Calculated properties

At the r²SCAN level, monoclinic LaTaO$_{4}$ shows a calculated density of 7.78 g/cm^3, an E$_{hull}$ (compound itself excluded from the hull) of -56 meV atom⁻¹ and a cohesive energy of the solid of 7.37 eV atom⁻¹. According to r²SCAN, Pb2BiIn3S8 (space group C2/m) has a calculated density of 5.73 g/cm^3, an E$_{hull}$ (compound itself excluded from the hull) of 55 meV atom⁻¹ and a cohesive energy of the solid of 3.40 eV atom⁻¹. At the r2SCAN+rVV10 level, Au$_{3}$NbTe$_{3}$Se (space group #160) shows a calculated density of 9.02 g/cm^3, a cohesive energy of the solid of 3.42 eV atom⁻¹ and a DOS(E$_{F}$) of 0.433 per eV per atom. At the r2SCAN+U level, K$_{2}$Cu$_{3}$(SeO$_{3}$)$_{4}$ (space group #2) shows a calculated density of 3.74 g/cm^3 and an E$_{hull}$ (compound itself excluded from the hull) of 21 meV atom⁻¹. At the r²SCAN level, ZnTa2O6 (space group Pbcn) shows a calculated density of 8.53 g/cm^3, an E$_{hull}$ (compound itself excluded from the hull) of -17 meV atom⁻¹ and a cohesive energy of the solid of 6.62 eV atom⁻¹. According to r²SCAN, Au$_{6}$Sn$_{5}$ (space group #15) has a calculated density of 11.82 g/cm^3, an E$_{hull}$ (compound itself excluded from the hull) of 63 meV atom⁻¹, a cohesive energy of the solid of 3.40 eV atom⁻¹ and a DOS(E$_{F}$) of 0.34 per eV per atom. According to r2SCAN+rVV10, AgCuHgGeTe$_{4}$ (space group #82) has a calculated density of 6.64 g/cm^3, an E$_{hull}$ (compound itself excluded from the hull) of 8 meV atom⁻¹, a cohesive energy of the solid of 2.87 eV atom⁻¹ and a DOS(E$_{F}$) of 0.03 per eV per atom. According to r²SCAN, CoScTe (space group F-43m) has a calculated density of 7.05 g/cm^3, an E$_{hull}$ (compound itself excluded from the hull) of 148 meV atom⁻¹ and a cohesive energy of the solid of 4.45 eV atom⁻¹. At the r²SCAN level, Mn$_{2}$BiTe (space group #139) shows a calculated density of 5.92 g/cm^3, a cohesive energy of the solid of 2.91 eV atom⁻¹ and a DOS(E$_{F}$) of 0.313 per eV per atom. At the r²SCAN level, Pd$_{5}$CuHg$_{3}$ (space group #12) shows a calculated density of 13.56 g/cm^3, a cohesive energy of the solid of 3.06 eV atom⁻¹ and a DOS(E$_{F}$) of 0.267 per eV per atom. At the r²SCAN level, Be$_{2}$GeO$_{4}$ (space group #121) shows a calculated density of 4.05 g/cm^3, an E$_{hull}$ (compound itself excluded from the hull) of 113 meV atom⁻¹ and a cohesive energy of the solid of 5.64 eV atom⁻¹. In the lab, Be2GeO4 (R-3) shows a density of 3.868 g/cm³. According to GGA-PBEsol, W$_{2}$Mo$_{2}$C$_{3}$ (space group #194) has a calculated density of 12.71 g/cm^3, an E$_{hull}$ (compound itself excluded from the hull) of 95 meV atom⁻¹ and a DOS(E$_{F}$) of 0.33 per eV per atom. According to r²SCAN, LiCaBr$_{3}$Cl$_{2}$ (space group #62) has a calculated density of 2.99 g/cm^3, an E$_{hull}$ (compound itself excluded from the hull) of 50 meV atom⁻¹ and a cohesive energy of the solid of 3.09 eV atom⁻¹. According to r²SCAN, Mo3SBr3 (space group R-3) has a calculated density of 5.25 g/cm^3, an E$_{hull}$ (compound itself excluded from the hull) of 315 meV atom⁻¹ and a cohesive energy of the solid of 3.87 eV atom⁻¹. At the r²SCAN level, AlSi$_{4}$C$_{4}$N (space group #36) shows a calculated density of 3.23 g/cm^3, an E$_{hull}$ (compound itself excluded from the hull) of 13 meV atom⁻¹ and a cohesive energy of the solid of 6.30 eV atom⁻¹. According to r²SCAN, Ta$_{2}$ReB$_{2}$ (space group #127) has a calculated density of 15.89 g/cm^3, an E$_{hull}$ (compound itself excluded from the hull) of -37 meV atom⁻¹, a cohesive energy of the solid of 7.94 eV atom⁻¹ and a DOS(E$_{F}$) of 0.30 per eV per atom. At the r²SCAN level, OsBeGe (space group #151) shows a calculated density of 12.35 g/cm^3, an E$_{hull}$ (compound itself excluded from the hull) of 29 meV atom⁻¹ and a cohesive energy of the solid of 5.44 eV atom⁻¹. According to r²SCAN, CsRbHg$_{2}$Cd$_{4}$Te$_{7}$ (space group #35) has a calculated density of 5.80 g/cm^3, an E$_{hull}$ (compound itself excluded from the hull) of 12 meV atom⁻¹ and a cohesive energy of the solid of 2.15 eV atom⁻¹. According to r²SCAN, Be2PdS3 (space group P42/mmc) has a calculated density of 3.84 g/cm^3, an E$_{hull}$ (compound itself excluded from the hull) of 21 meV atom⁻¹ and a cohesive energy of the solid of 4.37 eV atom⁻¹. According to r²SCAN, ZnBe$_{2}$S$_{3}$ (space group #44) has a calculated density of 3.11 g/cm^3, an E$_{hull}$ (compound itself excluded from the hull) of 17 meV atom⁻¹ and a cohesive energy of the solid of 4.11 eV atom⁻¹. According to r2SCAN+rVV10, Sb$_{6}$Te$_{2}$Se (space group #164) has a calculated density of 5.92 g/cm^3, an E$_{hull}$ (compound itself excluded from the hull) of 30 meV atom⁻¹, a cohesive energy of the solid of 2.78 eV atom⁻¹ and a DOS(E$_{F}$) of 0.05 per eV per atom. At the optB86b-vdW level, LuHf$_{2}$B$_{2}$N$_{2}$ (space group #166) shows a calculated density of 12.24 g/cm^3, an E$_{hull}$ (compound itself excluded from the hull) of 36 meV atom⁻¹ and a DOS(E$_{F}$) of 0.14 per eV per atom. According to r²SCAN, Ti$_{2}$Re (space group #139) has a calculated density of 9.73 g/cm^3, an E$_{hull}$ (compound itself excluded from the hull) of 19 meV atom⁻¹, a cohesive energy of the solid of 5.96 eV atom⁻¹ and a DOS(E$_{F}$) of 0.55 per eV per atom. According to r²SCAN, Ti$_{6}$NbN$_{7}$ (space group #148) (spin-restricted) has a calculated density of 5.87 g/cm^3, a cohesive energy of the solid of 6.68 eV atom⁻¹ and a DOS(E$_{F}$) of 0.394 per eV per atom. At the HSE level, GeSi15C16 (space group I-43m) shows a calculated density of 3.43 g/cm^3 and an E$_{hull}$ (compound itself excluded from the hull) of 27 meV atom⁻¹. According to r2SCAN+rVV10, La4O (space group Pm-3m) has a calculated density of 6.88 g/cm^3, an E$_{hull}$ (compound itself excluded from the hull) of 18 meV atom⁻¹, a cohesive energy of the solid of 5.19 eV atom⁻¹ and a DOS(E$_{F}$) of 1.07 per eV per atom. At the r2SCAN+U level, HgFe$_{2}$O$_{4}$ (space group #227) shows a calculated density of 7.31 g/cm^3 and an E$_{hull}$ (compound itself excluded from the hull) of 64 meV atom⁻¹. At the r²SCAN level, Hf$_{2}$Co$_{2}$SnSb (space group #150) shows a calculated density of 11.48 g/cm^3, an E$_{hull}$ (compound itself excluded from the hull) of 157 meV atom⁻¹, a cohesive energy of the solid of 5.05 eV atom⁻¹ and a DOS(E$_{F}$) of 0.45 per eV per atom. At the r2SCAN+rVV10 level, MgZn$_{3}$Sb$_{4}$ (space group #4) shows a calculated density of 5.87 g/cm^3, an E$_{hull}$ (compound itself excluded from the hull) of 24 meV atom⁻¹ and a cohesive energy of the solid of 2.38 eV atom⁻¹. According to r2SCAN+U, Na$_{2}$PbNiO$_{4}$ (space group #12) has a calculated density of 6.59 g/cm^3. At the r²SCAN level, WOs$_{3}$B$_{8}$ (space group #194) shows a calculated density of 12.82 g/cm^3, an E$_{hull}$ (compound itself excluded from the hull) of -5 meV atom⁻¹, a cohesive energy of the solid of 7.10 eV atom⁻¹ and a DOS(E$_{F}$) of 0.15 per eV per atom. At the r²SCAN level, LiOsPt (space group #156) shows a calculated density of 15.65 g/cm^3, an E$_{hull}$ (compound itself excluded from the hull) of 112 meV atom⁻¹, a cohesive energy of the solid of 5.44 eV atom⁻¹ and a DOS(E$_{F}$) of 0.41 per eV per atom.